Computed values

## tetragonal Sn<sub>4</sub>MnTe<sub>5</sub> (I4), (110) surface plane, 13.8 Å film
PET-OMat-S (machine-learned potential) results
remark: not the ground state
surface formation energy: 0.2 J m⁻²

## orthorhombic Al<sub>2</sub>In<sub>3</sub>PAs<sub>4</sub> (Imm2), (100) surface plane, 4.1 Å film
SevenNet-0 (machine-learned potential) results
surface formation energy: 0.4 J m⁻²

## cubic Cu<sub>2</sub>YMg (Fm-3m), (110) surface plane, 7.0 Å film
hybrid DFT (HSE06) results
remark: doubtful: it includes the strain energy of another functional's geometry
surface formation energy: 1.1 J m⁻²

## tetragonal Pd<sub>3</sub>CoFe<sub>2</sub> (P4/mmm), (110) surface plane, 11.2 Å film
hybrid DFT (HSE06) results
remark: doubtful: it includes the strain energy of another functional's geometry
surface formation energy: 1.5 J m⁻²

## tetragonal Al<sub>2</sub>CS (I-42d), (110) surface plane, 7.1 Å film
DFT (r2SCAN) results
surface formation energy: 1.6 J m⁻²

## cubic RhMoTaTi (F-43m), (110) surface plane, 11.1 Å film
HSEsol+SOC results
remark: doubtful: it includes the strain energy of another functional's geometry
surface formation energy: 3.1 J m⁻²

## trigonal In<sub>2</sub>AuNi (P-3m1), (11-20) surface plane, 4.2 Å film
DFT (r2SCAN) results
surface formation energy: 1.0 J m⁻²

## tetragonal TaZrC<sub>2</sub> (P4/nmm), (101) surface plane, 9.1 Å film
DFT (PBEsol) results
surface formation energy: 3.8 J m⁻²

## monoclinic Al<sub>2</sub>Zn<sub>3</sub>Ag<sub>3</sub> (C2/m), (010) surface plane, 9.1 Å film
DFT (r2SCAN) results
surface formation energy: 0.8 J m⁻²

## tetragonal Pt<sub>2</sub>Co (I4/mmm), (110) surface plane, 3.8 Å film
DFT (PBEsol) results
surface formation energy: 2.5 J m⁻²

## tetragonal Nb<sub>2</sub>LaKO<sub>6</sub> (I-42m), (100) surface plane, 11.3 Å film
DFT (PBEsol) results
surface formation energy: 1.3 J m⁻²

## monoclinic Ni<sub>5</sub>Pt<sub>2</sub> (C2/m), (001) surface plane, 11.3 Å film
SevenNet-l3i5 (machine-learned potential) results
surface formation energy: 2.4 J m⁻²